Crystal  Symmetry  System  Functional  Remark  Result
W3HfN2  P4mm, No. 99  Bi_{W} defect (site 3 of 3), 16.7% Bi doping  r²SCAN  doubtful: the cell's symmetry or starting geometry may have kept it from a lower structure  mean distance from the doped site to its 5 nearest neighbours 2.321 Å
Mo5Ti2  R-3m, No. 166  (0001)-oriented surface, 19.1 Å thick film  rMS-RPBEl  -  calculated band gap 0.0 eV
Al2BAs3  Imm2  (010) surface, 5.7 Å film  LAK  doubtful: it includes the strain energy of another functional's geometry  surface energy 1.2 J/m2
Pt4Co3W2  C2/m, No. 12  (100)-oriented surface, 12.1 Å thick film  HSE06  doubtful  work function 4.2 eV
Bi2AuSb  R-3m, No. 166  (10-10)-oriented surface, 11.2 Å thick film  LDA  -  work function 4.5 eV
CeRbSe2  R-3m, No. 166  -  r²SCAN  -  net magnetic moment 0.2 μB/atom
InBi2S4Cl  C2/m, No. 12  (010)-oriented surface, 7.8 Å thick film  HSE06  -  ionization energy 6.9 eV
Nb2Te3  P21/m  (110) surface, 9.5 Å film  r²SCAN  -  surface energy 0.8 J/m2
ZrSi2  Cmcm, No. 63  Fe_{Si} defect (next to 2 Si and 6 Zr), substitution level 1/36  PBEsol  -  substitution energy 1.3 eV
Li2NaCs2Br5  C2/m, No. 12  -  HSE06  -  formation energy -1.8 eV/atom
ZnMg2N2  I4/mmm, No. 139  (100)-oriented surface, 9.4 Å thick film  r²SCAN  -  work function 3.6 eV
Sr3Hf3HO8  P1  close pair  r²SCAN  doubtful: the cells may differ in a second way, such as a distortion that only some of them made, so their differences needn't come from the stated change  calculated widest gap near the Fermi level 3.610 eV; calculated gap between filled and empty levels 0.406 eV